According to r2SCAN+rVV10, GeSi2P4 [C2/m] has a volumetric mass density of 2.74 g/cc, an energy relative to competing phases of 64 meV atom⁻¹ and an E_coh per atom of 4.07 eV/atom. According to DFT-r2SCAN, monoclinic Sr₂MoO₅ (strontium molybdenum oxide) [P2₁/c, no. 14] has a volume of 17 Å³/atom. According to HSE06+D3, monoclinic MgGeO₂(OH)₂ [P2₁, no. 4] has a ΔHf of -1.8 eV/atom. According to DFT-r2SCAN, the (113) surface of tetragonal V-Pd-Ga compound VPd₆Ga [P4/mmm, no. 123] has a vacuum work function of 4.7 eV. According to r2SCAN+rVV10, Fr2RbSb [F-43m] has a bulk elastic modulus of 14 GPa. According to r2SCAN+U, orthorhombic Gd₂Ni₂O₅ (gadolinium nickel oxide) [Cmcm, no. 63] has a magnetic moment of 0.0 μB/atom. At the DFT-r2SCAN level, tetragonal Zn₃O₂ (zinc oxide) [P4₂/mcm, no. 132] shows a magnetic moment of 0.0 μB/atom. According to DFT-r2SCAN, hexagonal Sc₃Pt₃SiP₂ [P6̄2m, no. 189] has a ΔHf of -1.3 eV/atom. According to DFT-PBEsol, rhombohedral Sr-Ni-Pd compound Sr₃NiPd₈ [R3m, no. 160] has a volume of 18 Å³/atom. At the DFT-r2SCAN level, rhombohedral Ba₃B₂Te₆ [R3̄c, no. 167] shows an elastic shear modulus of 8 GPa and a modulus of elasticity in tension of 22 GPa. At the r2SCAN+U+rVV10 level, CoCrF7 [I-4] shows a volumetric mass density of 3.80 g/cc and an energy relative to competing phases of 23 meV atom⁻¹. According to derived from r2SCAN and from the RPA on formation and cohesion (on r2SCAN's orbitals), pyrite FeS2 [Pa-3] has a random-phase approximation energy of formation relative to the DFT value of -0.06 eV/atom. According to DFT-r2SCAN, monoclinic RbK₂NaRu₂O₈ [P2₁/c, no. 14] has a volume of 15 Å³/atom. According to r2SCAN+U, Fe7Mo3O18 [Cmmm] has a highest magnetic moment on any atom of 3.93 μ_B, a saturation magnetisation μ_0M_s of 0.14 T and an energy by which FM order is favored over the best competing order of -195 meV per magnetic atom. According to DFT-r2SCAN, monoclinic Cu₃GeO₅ [P2/m, no. 10] has a volumetric mass density of 6.19 g/cc, an energy relative to competing phases of 25 meV atom⁻¹ and an E_coh per atom of 4.40 eV/atom. According to r2SCAN+rVV10, orthorhombic CsCuPo₃Se [P2₁2₁2₁, no. 19] has an elastic shear modulus of 9 GPa and a modulus of elasticity in tension of 23 GPa.